Computed values

[LAK on r2SCAN geometries] amorphous In-Ga-Zn oxide (In:Ga:Zn = 10:1:1), O atom (bonded to 3 In; 2.87 Å from the defect) at an O vacancy holding one H (charge +1; as H on metal; the missing O was bonded to 3 In; nearest metals In at 1.8 Å, In at 2.2 Å, In at 2.3 Å, In at 3.2 Å and In at 3.6 Å) (remark: such values missed their lab check; a learned potential made the glass): C_Q(¹⁷O) = 3.79 MHz
[CCSD(T)//PBE0-D3(BJ)] the gas-phase reaction PBr3 → PBr2 + Br: DH_298 (bond dissociation enthalpy) = 245.2 kJ mol⁻¹
[scalar-relativistic r2SCAN] an isolated pair of neutral He and Ar atoms, lowest electronic state found, head-on collision, by centre-of-mass energy (remark: this method missed its lab check on noble gases' repulsion below 80 eV): distance of closest approach at 1 eV = 1.882 Å, distance of closest approach at 3 eV = 1.579 Å, distance of closest approach at 10 eV = 1.223 Å, distance of closest approach at 30 eV = 0.859 Å, distance of closest approach at 100 eV = 0.548 Å, distance of closest approach at 300 eV = 0.3589 Å
[ωB97M-V/C-PCM//B3LYP-D4 with no outer waters] the aqueous equilibrium [Ga(H2O)6]³⁺ + CN⁻ ⇌ [Ga(CN)(H2O)5]²⁺ + H2O, ligand, in any protonation state: cyanide (remark: the same calculation in ωB97M-V/SMD missed its lab check): log₁₀ K_bind (25 °C) = 16.5
[DFT (PBEsol)] coincidence interface of B20 CoSi(001) with Ru(0001), matched at 5:15 surface cells, rotated by 11.6°, Ru strained by 2.5% and -1.4% (remark: not checked against measurements; an idealized interface; the interface was relaxed in a higher electronic state; its electronic or magnetic state is unsure): W_sep for cleavage within the CoSi, interfacial CoSi layer left on the interface = 3.92 J/m^2
[harmonic transition-state theory on r2SCAN+rVV10//rev-vdW-DF2] the reaction (EtCp)* → cyclo[C(CHCH3)CHCHCHCH]* + H* on Al/Ni-terminated NiAl(110) (remark: the same calculation in rev-vdW-DF2 missed its lab check on barriers): decadic logarithm of the forward rate coefficient in s⁻¹ at 200 °C = 5.8, decadic logarithm of the forward rate coefficient in s⁻¹ at 300 °C = 7.0, decadic logarithm of the forward rate coefficient in s⁻¹ at 400 °C = 7.9, log10 of the reverse reaction rate per site in s⁻¹ at unit coverages and 300 °C = 7.5
[HSE06 hybrid DFT] α-quartz SiO2 (P3221), C on Si's site next to C on Si's site, charge +1, spin 1/2, about C1 symmetry, nucleus: O with 1 Si at 1.66 Å, with the most spin: PAW-sphere p spin population of the atom = 0.724 electrons
[harmonic transition-state theory on RPBE//rev-vdW-DF2] adsorbed SiH4 + adsorbed Br → adsorbed SiH3 + adsorbed HBr on Si-terminated TaSi2(10-12) (remark: only an estimate, as no saddle converged): base-10 logarithm of the per-site forward rate constant in s⁻¹ at 200 °C and unit coverages = -1.7, base-10 logarithm of the per-site forward rate constant in s⁻¹ at 300 °C and unit coverages = 1.0, base-10 logarithm of the per-site forward rate constant in s⁻¹ at 400 °C and unit coverages = 3.0, log10 of the reverse reaction rate per site in s⁻¹ at unit coverages and 300 °C = 7.2
[DFT (PBEsol)] IrLu3 (Pnma), r2SCAN structure, axes c < a < b: G/A (ballistic) across (111) = 0.277 ×10¹⁵ S/m²
[RPBE//r2SCAN+rVV10] a-InGaZnO4 with 6.9 OH/nm², reaction O-H* + MoO2Cl2 → O-MoO2Cl* + HCl (first ligand exchange), 1.16 nm² cell (remark: not checked against measurements; one patch of a glass that a learned potential made): adsorption energy of the reactant before it reacts (negative values mean binding) = -0.12 eV, ΔE_rxn from the separated reactants to the separated products = 0.25 eV, energy of the adsorbed products relative to the separated reactants, before desorption = 0.22 eV, desorption energy E_des (gaseous product) = 0.04 eV
[PBEsol on r2SCAN+rVV10 geometries] free-standing wz-ZnO(10-10) (bulk space group P6_3mc, thickness of 2 cation layers), bare (remark: not checked against measurements; the film left that phase as it relaxed, and what it became depends on the search): slab energy in excess of the bulk crystal divided by the total area of both surfaces = 0.912 J/m^2, energy referenced to the bulk hexagonal wurtzite (P63mc) crystal = 478.3 meV per cation, magnitude of the vacuum-level step across the film = 0.00 eV
[harmonic transition-state theory on r2SCAN+rVV10//rev-vdW-DF2] decomposition of chemisorbed or physisorbed CH3CHCH2 to surface-bound CH3CCH2 and H on Al/Rh-terminated RhAl(110) (remark: the same calculation in rev-vdW-DF2 missed its lab check on barriers): decadic logarithm of the forward rate coefficient in s⁻¹ at 200 °C = 5.4, decadic logarithm of the forward rate coefficient in s⁻¹ at 300 °C = 6.6, decadic logarithm of the forward rate coefficient in s⁻¹ at 400 °C = 7.5, log10 of the reverse reaction rate per site in s⁻¹ at unit coverages and 300 °C = 8.7, log10 of the probability of reaction per surface impingement from the gas at 300 °C = -0.6
[PBEsol on r2SCAN geometries] Ir (Fm-3m), As on Ir's site at the intrinsic stacking fault on (111) (remark: not checked against measurements): E_seg at the site nearest the fault plane, negative for binding = -0.329 eV
[r2SCAN + Boltzmann transport (3- and 4-phonon scattering)] zinc-blende GaP (F-43m) (remark: only informally compared with measurements): lattice thermal conductivity at 300 K without isotope scattering = 115 W/(m·K)
[harmonic transition-state theory on RPBE//rev-vdW-DF2] the reaction BF3* → BF2* + F* on Ru(0001): log10 of the reverse reaction rate per site in s⁻¹ at unit coverages and 300 °C = 10.6, log10 of the probability of reaction per surface impingement from the gas at 300 °C = -13.3
[optB88-vdW//rev-vdW-DF2] surface reaction CH3NC_ads → CH2NC_ads + H_ads on single-crystal Ni(111) (remark: the same calculation in rev-vdW-DF2 missed its lab check): activation energy from the adsorbed reactant = 1.26 eV
[ωB97M-V/SMD//B3LYP-D4] the intermediate in the aqueous cleavage of the Si-O bond of Si(CH3)3-OSiH3 (a cluster model of a low-k organosilicate) by HF2⁻, 3 further explicit waters, etchant at 1 mol/L, associative path; at this point: adduct: Si(central)–O(leaving) Wiberg index = 0.43, IAO charge on the central Si atom = 1.54 e, q_IAO(leaving O) = -0.97 e, new-bond Si–F Wiberg index = 0.32
[HSE06 (relaxed in HSE06)] an O vacancy holding two H in amorphous In-Ga-Zn oxide (In:Ga:Zn = 2:1:2), 5 sampled sites that can trap electrons, Fermi level at the conduction band minimum (remark: a learned potential made the glass; not checked against measurements): percentage of sites whose stable charge state is +2 = 100 %
[RPBE//rev-vdW-DF2] decomposition C2H6* → C2H5* + H* over Al-terminated γ-TiAl(110) (remark: not checked against measurements): ΔrE for separately adsorbed species = 0.43 eV
[optB88-vdW//r2SCAN+rVV10] pristine C54-TiSi2(001), reaction [C5H7O2]* + Ru(tmm)(CO)3 → [C5H7O2]Ru(tmm)(CO)2* + CO (Ru(tmm)(CO)3 = tricarbonyl(trimethylenemethane)ruthenium) at a full inhibitor layer of acetylacetone (enol) (bound by Hacac → C5H7O2* + H*; 2.6 per nm²), 1.57 nm² cell (remark: not checked against measurements; the slab has a lower form): ΔE_rxn (separated reactants → separated products) = 1.71 eV
[HSE06 hybrid DFT] O vacancy capturing one H in amorphous In-Zn-O (In:Zn = 1:1) (remark: a learned potential made the glass; not checked against measurements; in r2SCAN it would probably ionise first at some sites): site-to-site spread (SD) of the lowest single-jump barrier, metal-site H to OH, q = +1 = 0.32 eV
[HSE06 (relaxed in HSE06)] oxygen vacancy in amorphous In–Zn–O (In:Zn = 2:1), Fermi level at the conduction band minimum, against ½O2 (remark: a learned potential made the glass; not checked against measurements): standard deviation among samples of the formation energy at the energetically most favorable site, charge +2 = 0.16 eV, standard deviation among samples of the formation energy at the energetically most favorable site, charge 0 = 0.19 eV
[ωB97M-V//ωB97X-D3(BJ)] gas-phase ion-pair formation e⁻ + InH2(NHMe) → InH2⁻ + NHMe⁺ (rearranged) + e⁻ (remark: not checked against measurements): thermodynamic energy threshold E_thr at 0 K = 7.54 eV
[ωB97M-V//ωB97X-D3(BJ)] gaseous Sb(vinyl)3, name: trivinylantimony: antimony 5p content of the orbital vacated by vertical electron removal = 52 %, carbon 2p content of the orbital vacated by vertical electron removal = 25 %, antimony 5s content of the orbital vacated by vertical electron removal = 14 %, hydrogen 1s content of the orbital vacated by vertical electron removal = 6 %, rms radius of the orbital vacated by ionization without geometry relaxation = 2.0 Å
[DFT-LDA] RP-phase Sr3Ti2O7 with 2 Zr_Ti per 2 f.u., lowest arrangement found, stress-free, space group P21, the ideal Ruddlesden-Popper cell's axes a ≤ b, single domain at 0 K and fixed strain (remark: the same calculation in r2SCAN+rVV10 missed its lab check; functionals disagree on whether it's polar; the cell is polar, so this may be a frozen ferroelectric's response): large-signal permittivity along b over ±1 MV/cm = 61.5, polarization change ΔP along b under a field of 1 MV/cm applied in the stiffer sense = 4.97 μC cm⁻², b-axis energy storage density (ESD) at 1 MV/cm in the stiffer sense = 2.43 J/cm³, induced dipole moment per unit volume at 1 MV/cm along the dielectrically softer sense of b = 5.74 μC cm⁻², stored energy density at 1 MV/cm along the b axis for the softer field polarity = 2.88 J/cm³
[rev-vdW-DF2] HEtCp molecule adsorbed on the (111) surface of rhodium, EtCpH: 1-ethylcyclopentadiene: adsorption-induced change in zero-point energy = -0.04 eV, Bader net charge Q_ads = -0.11 e, ΔΦ (after minus before adsorption) at one adsorbate per 1.01 nm² = -1.10 eV, largest harmonic frequency of the adsorbed species = 3035 cm^-1
[r2SCAN+rVV10 with HSE06 band edges] 3R-MoS2 (R3m), Ru_{Mo} center (remark: less sure for a partly filled d or f shell): (+1/0) donor level above the valence band = 0.53 eV, (+1/0) donor level below the conduction band = 0.90 eV
[r2SCAN+rVV10] mono-H-terminated Si(100)-(2×1) (one H bonded to each dimer atom), etch step H(g) → H (on its neighbour Ge), with the surface's Si-Ge parted (the first reaction of H• near the Si-Ge back bond of (*Ge)2(*SiH)SiH; Ge in place of two of the site's Si neighbours), 1.18 nm² cell (remark: this method missed its lab check on barriers; another bond may react more easily; no saddle was found; semilocal DFT tends to lower or remove radicals' barriers): barrier height measured from the initial state of the reaction path = 0.00 eV
[PBE0-D3(BJ)//ωB97X-D3(BJ)] the gas-phase dissociative electron attachment e⁻ + CoHCl → CoCl⁻ + H (remark: not checked against measurements): thermodynamic energy threshold E_thr at 0 K = 1.19 eV
[optB88-vdW//rev-vdW-DF2] the reaction N2H4* + F* → NH2NH* + HF* on Mo(110) precovered with 10.7 F per nm², 1.12 nm² cell (remark: the same calculation in rev-vdW-DF2 missed its lab check on clean surfaces' barriers; the layer rearranges into a higher form than its reference, and a lower one may exist; the layer has a lower arrangement that the search missed): activation barrier from reactants adsorbed at infinite separation = 1.33 eV
[DFT (PBEsol)] polar orthorhombic (Pca21) Hf0.5Zr0.5O2 with Al on 6.25% of the cation sites and Ta on 6.25% of the cation sites, stress-free, one quasi-random Hf14Zr14Al2Ta2O64 cell, single domain, axis 1 the long one and 3 along the polarization as counted from fluorite (remark: not checked against measurements): piezoelectric tensor component e33 = -1.60 C/m², piezoelectric tensor component e31 = -2.24 C/m², piezoelectric tensor component e32 = -1.73 C/m², piezoelectric tensor component e15 = -0.39 C/m², piezoelectric tensor component e24 = 0.79 C/m²
[DFT (PBEsol)] Hf0.5Zr0.5O2 (polar orthorhombic, No. 29) doped with Al and Ta on 6.25% and 6.25% of the cation sites respectively, (001) film at -2% biaxial strain, one quasi-random Hf14Zr14Al2Ta2O64 cell, single domain, axis 1 the long one and 3 along the polarization as counted from fluorite (remark: not checked against measurements): elastic stiffness constant C44 = 84 GPa, elastic stiffness constant C55 = 88 GPa, elastic stiffness constant C66 = 106 GPa